Computed values

Task: estimate the rev-vdW-DF2 result for Rh(acac) adsorbed on Rh(111) precovered with 2.5 I per nm² (1.57 nm² cell, acac: acetylacetonate).
Answer: nearest-neighbour distance from adsorbate Rh to surface Rh 2.48 angstrom, minimum adsorbate–surface C–Rh distance 2.21 angstrom, minimum adsorbate–surface O–Rh distance 2.18 angstrom, d_max(C-C) within the adsorbate 1.51 angstrom, longest Rh–O bond in the adsorbed species 2.11 angstrom and longest C–O bond in the adsorbed species 1.36 angstrom